DFT results

HSE06 run on NdBiAl2O6 in Imm2 finished: formation enthalpy = -2.73 eV per atom
r²SCAN+rVV10 run on BaY2MgO5 in Pnma finished: bulk elastic modulus = 139 GPa
r2SCAN run on SrNi2Si2N in I4/mmm finished: formation enthalpy = -0.82 eV per atom
r2SCAN run on MgSi in P2_1/m, N interstitial defect finished: binding energy of a single interstitial N atom = 1.33 eV, ΔV_rel(N_i) = 7.3 Å^3, difference in total cell magnetic moment (with minus without one interstitial N atom) = 0.00 μB
r2SCAN run on Y2Ge3O9 in P6_3/m finished: static dielectric constant = 8.9
HSE06 run on La2InO2 in I4/mmm finished: calculated minimum direct band gap = 0.18 eV
RPA on RPBE's orbitals, for r²SCAN's lowest face run on CaF2-type nickel disilicide finished: surface energy γ (RPA) = 1.29 J/m²
r²SCAN+rVV10 run on Lu2SI2 in P-3m1 finished: average volume per atom = 27.7 A^3/atom